{"compound": "orthorhombic NaLiUO₄", "space_group": "Pnma, #62", "method": "DFT-r2SCAN", "integrated molar absorption coefficient of the strongest IR line [km/mol per formula unit]": 969, "summed intensity of all IR-active modes per unit volume [km/mol per Å³]": 65.76, "IR intensity ratio I_max/ΣI [%]": 16, "maximum zone-center phonon frequency without the nonanalytic correction [cm-1]": 785}
{"compound": "cubic Rb₂LiYF₆", "space_group": "Fm3̄m, #225", "method": "DFT-HSE06", "computed minimum direct band gap [eV]": 9.35}